Calculated properties

tetragonal NbPtNBr<sub>4</sub> [P4, #75]
functional: r2SCAN+rVV10
main component V<sub>zz</sub> of the bromine EFG tensor: 43.43 10²¹ V/m²
EFG asymmetry parameter η at Br: 0.40
nuclear quadrupole resonance frequency of ⁷⁹Br: 166.3 MHz
⁷⁹Br NQCC: 324.1 MHz

orthorhombic PtRb<sub>2</sub>Te<sub>2</sub> [Immm, #71]
functional: HSE06 hybrid DFT
calculated E<sub>g</sub>: 1.70 eV

orthorhombic SnIBr [Imma, #74]
functional: r2SCAN+rVV10
formation energy: -0.62 eV/atom

cubic InPdMgLi [F-43m, #216]
functional: r2SCAN meta-GGA
mass density: 6.14 g/cm³
energy relative to competing phases: 156 meV atom⁻¹
E<sub>coh</sub> per atom: 2.86 eV/atom
density of states at the Fermi energy: 0.30 per eV per atom

tetragonal In<sub>3</sub>TlSr [I4mm, #107]
functional: r2SCAN meta-GGA
mass density: 7.05 g/cm³
E<sub>coh</sub> per atom: 2.54 eV/atom
density of states at the Fermi energy: 0.232 per eV per atom

beta-Sb<sub>2</sub>O<sub>3</sub>
functional: DD-RSH-CAM with spin-orbit coupling
calculated DD-RSH-CAM minimum direct gap minus fundamental gap: 0.00 eV

tetragonal Bi<sub>2</sub>Pd [I4/mmm, #139]
functional: r2SCAN meta-GGA
electron-phonon resistivity at 300 K: 40.2 micro-ohm cm

Rb2Hg2PdCl8 [C2/m]
functional: HSE06 hybrid DFT
calculated lowest direct bandgap: 3.31 eV